DFT results

Crystal, Symmetry, Case, Method, Remark, Result, measured
Ca2SnGeF8, P4mm, -, LDA, doubtful: it includes the strain energy of another functional's geometry, formation energy per atom -3.30 eV/atom, -
tetragonal LuPb2VO6, "P4/mmm, no. 123", -, PBEsol, -, formation energy per atom -2.04 eV/atom, -
orthorhombic Na2SiO3, "Cmc2_1, no. 36", +1.2% biaxial strain in the (010) plane, PBEsol+D3, -, CBM effective mass 0.47 m_e, -
tetragonal RbCdScN2, "P-4m2, no. 115", -, r2SCAN, -, hole conductivity effective mass (directional harmonic mean) 1.638 m_e, -
hcp In, P63/mmc, started as hcp, PBEsol, -, density ρ 7.425 g/cm^3; avg. NN distance rNN 3.308 Å; cell parameter a 3.308 Å; lattice constant c 5.420 Å; minimum pair distance r_min around In sites 3.308 Å, "In (face-centred tetragonal, I4/mmm): density 7.31 g/cm³ (293 K)"
trigonal Ge2As2Te5, "P-3m1, no. 164", +4.5% biaxial strain in the (0001) plane, rev-vdW-DF2, -, cell parameter a 4.337 Å; lattice constant c 15.89 Å; density ρ 5.987 g/cm^3; avg. NN distance rNN 2.970 Å; shortest Te–neighbor distance in the first coordination shell 2.908 Å; maximum first-shell Te–neighbour separation r_max 3.078 Å, "unstrained Ge2As2Te5 (trigonal, P-3m1): a = 4.084, c = 17.01 Å, density 6.3 g/cm³ (X-ray density)"
tetragonal ordered Ge2.5Si0.5N4, "I-4, no. 82", +2.25% shear strain between [100] and [001], HSE06@PBE, -, theoretical Eg^dir 3.388 eV, -
monoclinic Mg2CdZn3O6, "Cm, no. 8", -, vdW-DF-cx, -, volume per atom 12.8 A^3/atom, -